Calculated properties

crystal & space group & system & theory & result \\
\hline
Mg$_{5}$InGa & No. 123 & wavelength: 250, thickness: 10 & GGA-PBEsol & lowest plasma energy ħω_p over all polarisations 5.20 eV; principal plasma energy ratio ħω_p,mid/ħω_p,max 1; optical reflectivity at a wavelength of 250 nm 85 %; LSPR quality factor −ε′/ε″ (λ = 250 nm) 4.29; CIE 1976 lightness (L*) 92; red–green coordinate a* -1 \\
NaMoO$_{3}$F & No. 11 & - & HSE & calculated minimum direct energy gap 4.99 eV; density 3.75 g/cm³; ΔE vs. competing phases -5 meV/atom \\
PbHfS3 & Pnma & temperature: 300 & Boltzmann equation in PET-MAD, on a structure that the potential relaxed and DFT didn't & MLIP-BTE ⟨κ$_{lat}$⟩ at 300 K 1.11 W/(m·K); lattice thermal conductivity along the most conductive direction at 300 K from the Boltzmann transport equation with a machine-learned potential 1.14 W/(m·K); Boltzmann-transport lattice thermal conductivity κ$_{l}$ along the poorest-conducting direction at 300 K from a machine-learned force field 1.07 W/(m·K); anisotropy factor κ$_{lat}$(max)/κ$_{lat}$(min) at T = 300 K from the BTE with MLIP force constants 1.07; direction-averaged LTC in the isotopically pure limit at 300 K (MLP-based phonon BTE) 1.12 W/(m·K); mean relative phonon linewidth at 300 K (BTE, machine-learning potential) 5.8 % \\
Sr3LuAlO6 & R-3c & - & r²SCAN & mean atomic volume 13.7 Å³ per atom \\